{"compound": "hexagonal zirconium diboride", "space_group": "No. 191", "system": "Cu_{i} migration", "method": "RPBE on r²SCAN geometries", "remark": "not checked against measurements; may not be converged with the cell's size", "solution energy at the highest saddle (against bulk Cu) [eV]": 9.08}
{"compound": "amorphous In-Ga-Zn oxide (In:Ga:Zn = 3:1:2)", "system": "O atom (bonded to 1 In, 2 Ga and 1 Zn; 3.11 Å from the defect) at an O vacancy holding one H (charge -1; as H on metal; the missing O was bonded to 2 In and 1 Ga; nearest metals In at 2.0 Å, In at 2.3 Å, Ga at 2.4 Å, Ga at 3.0 Å and Zn at 3.5 Å)", "method": "HSE06 on r²SCAN geometries", "remark": "such values missed their lab check; a learned potential made the glass; metals trap two of the electrons, and in HSE06 such forms are almost never as stable as charge +1", "quadrupole coupling C_Q of ¹⁷O [MHz]": -2.75}
{"compound": "bare a-InGaZnO4", "system": "Cl atom (bonded to Cl, and to O of the surface) of intact adsorbed Cl2, 0.86 nm⁻² coverage", "method": "PBEsol ΔSCF on r²SCAN+rVV10 geometries", "remark": "its lab check passed, but had no case like this; one small patch, and a learned potential made the glass; partly dissociated, with a bond stretched by over 18%; at best metastable, as a reacted form is lower; less sure, as electrons probably drifted into a level that the hole pulls down", "core-level Cl 2p3/2 binding energy (from the vacuum level of the adsorbate-free surface, calibrated to one measured line) [eV]": 206.11}
{"compound": "gas-phase dissociative ionization e⁻ + AsCl2(NEt2) → AsCl2 + NEt2⁺ (rearranged) + 2 e⁻", "method": "B2GP-PLYP-D3(BJ)//ωB97X-D3(BJ)", "remark": "not checked against measurements", "thermochemical threshold energy at 0 K [eV]": 7.66}
{"compound": "amorphous Si3N4 with 4.3 F and 4.3 NH per nm²", "system": "etch step (*N)2SiF2 + FNO(g) → (*N)SiF3 + *N(NO) (FNO breaking the Si-N back bond; once the site has reacted with 1 HF), at the Si that starts bonded to F at 1.58, F at 1.58, N at 1.72 and N at 1.74 Å, whose 1.72 Å bond breaks, 1.16 nm² cell", "method": "r²SCAN+rVV10", "remark": "its edge-sharing tetrahedra may be unusually reactive; one patch of a glass that a learned potential made; one site of one small amorphous model; the surface is metastable, as it has a lower form", "zero-point correction to the reaction energy (from the separated reactants to the product) [eV]": 0.08}
{"compound": "the gas-phase dissociative electron attachment e⁻ + SeH(NHMe) → SeH⁻ + NHMe", "method": "B2GP-PLYP-D3(BJ)//ωB97X-D3(BJ)", "remark": "not checked against measurements", "thermochemical threshold energy at 0 K [eV]": 0.09}
{"compound": "fluorinated α-Al2O3(0001) (15.3 bridging F/nm²) with adsorbed SiHCl3", "system": "molecular adsorption, coverage 0.73 nm⁻²", "method": "r²SCAN+rVV10", "shortest nonbonded distance from adsorbate Cl to surface F [Å]": 3.24, "largest change in Si-H bond length on adsorption [Å]": 0.000, "largest change in Si-Cl bond length on adsorption [Å]": 0.000}
{"compound": "freestanding 1T-HfSe2 monolayer with one Hf adatom", "method": "HSE06", "remark": "depends on the cell's size; not checked against measurements", "formation energy when neutral (from hcp Hf) [eV]": 1.96, "formation energy when neutral (Hf-rich) [eV]": 1.96, "formation energy when neutral (Se-rich) [eV]": 6.61}